Calculated properties

At the RPBE level, FeCoNi (P3m1) shows a DOS near EF (about ±0.2 eV) of 1.204 states/eV per atom, a Fermi-surface average of vF of 2.477 10⁵ m/s, an electron spin polarization in an energy window around EF of -72.85 % and a largest on-site spin moment of 2.561 μ_B. According to PBEsol, ordered InAs₀.₅Sb₀.₅ (Pmm2) has a volumetric mass density of 7.203 g cm⁻³, a nearest-neighbor distance averaged over all atoms of 2.879 Å, an a-axis lattice constant of 5.506 Å, a b-axis lattice constant of 5.676 Å, a unit-cell edge length c of 3.145 Å and an average distance from the In site to its first coordination shell of 3.032 Å. At the vdW-DF level, AgBiI4 (Imma) (+4.5% shear strain between [100] and [001]) (remark: doubtful) shows an average electron effective mass of 0.46 mₑ. According to PBE, HfSeTe (P3m1) (+1.5% axial strain in the [11̄00] direction) has a DOS near EF (about ±0.2 eV) of 0.182 states/eV per atom and a Fermi-surface average of vF of 3.882 10⁵ m/s. According to PET-OMAD-S (machine-learned potential), an isolated sheet of InTe (+1% in-plane biaxial strain) has an E_strained − E_unstrained of 1.297 meV/atom and a mean in-plane 2D stress (positive = tensile) of 0.508 N/m. According to PBEsol, B2 YCu (external pressure of 4 GPa) has a DOS near EF (about ±0.2 eV) of 0.569 states/eV per atom, a Fermi-surface average of vF of 5.967 10⁵ m/s, an unscreened plasma energy averaged over polarisation directions of 5.390 eV and a directionally averaged resistivity–mean free path product of 10.73 10⁻¹⁶ Ω m². According to PBE, InGa₂B₃N₆ (P3m1) has an average electron effective mass of 0.45 mₑ. At the PBEsol level, AuZn (P6₃/mmc) (remark: without LO-TO splitting) shows a highest Γ-point phonon frequency of 187 1/cm. According to PBEsol, TiGe₃O₈ (C2/m) has an average electron effective mass of 1.21 mₑ. According to MACE-MPA-0 (machine-learned potential), Mn6IrNiN2 (P4/mmm) has a bulk modulus B of 118 GPa. According to CHGNet 0.3.0 (machine-learned potential), ordered Hf₀.₅Zr₀.₅O₂ (P4/mmm) has a volume of 11.1 Å3/atom. At the PBE level, ordered Cd₀.₆Mg₀.₂Zn₀.₂Se₀.₂Te₀.₈ (C222) shows a calculated energy band gap of 0.87 eV. At the PBE level, ordered W₀.₅Mo₁.₅N (Imm2) (under biaxial strain of -1.5% in the (001) plane) shows a volume of 12.2 Å3/atom. According to PBE, TmSm2Fe2Si3 (Cmcm) has a volume of 18.9 Å3/atom. Measurements on MgO (Fm-3m) find a band gap of 7.7 eV (direct, optical). At the PBEsol level, MgO shows a calculated direct band gap of 4.650 eV. At the LDA level, SnWO₅ (I4mm) shows a calculated direct band gap of 1.770 eV.